At the r2SCAN-D4//ωB97X-D3(BJ) level, the homogeneous gas-phase protolytic reaction between RhH(CO)4 and HI producing RhI(CO)4 and H2 (remark: the same calculation in ωB97M-V missed its lab check on transition metals' reaction enthalpies) shows a molar reaction enthalpy ΔrH at T = 298 K of -37.1 kJ/mol.
At the RPBE//PBE0-D3(BJ) level, the gas-phase reaction MoOF3 → MoOF2 + F shows an enthalpy change for the reaction at 298 K of 457.4 kJ/mol.
At the CCSD(T)//ωB97X-D3(BJ) level, the vapor-phase ligand metathesis of SiH(CH3)3 with Zn(C2H5)2 giving Si(CH2CH3)(CH3)3 and ZnH(C2H5) (remark: not checked against measurements) shows a molar reaction enthalpy ΔrH at T = 298 K of -18.5 kJ/mol.
At the PBE0-D3(BJ) level, the gas-phase reaction Zr(NEt2)4 → ZrH(NEt2)3 + EtN=CHMe (remark: not checked against measurements) shows a ΔH(298 K) of reaction of 170.3 kJ/mol and an entropy change of the reaction at 298 K and 1 bar of 192 J/(mol K).
At the PW6B95-D3(BJ)//ωB97X-D3(BJ) level, the gas-phase reaction Ru(chd)(CO)2 + C6H5OH → RuH(OC6H5)(chd)(CO)2 (second reactant: a molecular model of a phenolic hydroxyl; surface modeled: an oxidised carbon mask, or a resist; chd: 1,3-cyclohexadiene) (remark: not checked against measurements) shows a molar reaction enthalpy ΔrH at T = 298 K of -13.2 kJ/mol.
According to PBE0-D3(BJ)//ωB97X-D3(BJ), the vapor-phase ligand metathesis of SiH2I2 with Al(C2H5)3 giving SiHI2CH2CH3 and AlH(C2H5)2 (remark: not checked against measurements) has a molar reaction enthalpy ΔrH at T = 298 K of -24.6 kJ/mol.
At the ωB97M-V//ωB97X-D3(BJ) (ωB97X-V for some structures) level, the gas-phase reaction Ru(dmbd)(CO)2 + C6H5OH → RuH(OC6H5)(dmbd)(CO)2 (second reactant: a molecular model of a phenolic hydroxyl; surface modeled: an oxidised carbon mask, or a resist; dmbd: 2,3-dimethylbutadiene) (remark: not checked against measurements) shows a molar reaction enthalpy ΔrH at T = 298 K of -11.1 kJ/mol, a Gibbs free energy of the products relative to the reactants at 100 °C and 1 bar of 55.8 kJ/mol, a Gibbs free energy of the products relative to the reactants at 200 °C and 1 bar of 74.9 kJ/mol, a Gibbs free energy of the products relative to the reactants at 300 °C and 1 bar of 93.9 kJ/mol and a Gibbs free energy of the products relative to the reactants at 400 °C and 1 bar of 112.8 kJ/mol.
At the PBE0-D3(BJ)//ωB97X-D3(BJ) level, the gas-phase ligand exchange NbBr5 + Si2H6 → NbHBr4 + SiH3SiH2Br (remark: not checked against measurements) shows a molar reaction enthalpy ΔrH at T = 298 K of 12.2 kJ/mol.
At the r2SCAN-D4//PBE0-D3(BJ) level, the gas-phase reaction BH2(OMe) → BH3 + HCHO (remark: not checked against measurements) shows a ΔH(298 K) of reaction of 249.2 kJ/mol.
According to r2SCAN-D4//ωB97X-D3(BJ), the gas-phase reaction MoOCl4 + Si(NH2)(OSiH3)3 → MoO(NH2)Cl3 + SiCl(OSiH3)3 (second reactant: a molecular model of an amino group on oxide; surface modeled: silicon oxynitride) (remark: not checked against measurements) has a molar reaction enthalpy ΔrH at T = 298 K of -5.0 kJ/mol.
According to PBE0-D3(BJ), the gas-phase reaction Al(CH3)BrCl → Al(CH3)Cl + Br (remark: not checked against measurements) has an enthalpy change for the reaction at 298 K of 416.1 kJ/mol and a ΔrS(298 K, 1 bar) of 128 J/(mol K).
According to ωB97M-V//PBE0-D3(BJ), the gas-phase reaction MoF4 → MoF3 + F has an enthalpy change for the reaction at 298 K of 435.5 kJ/mol.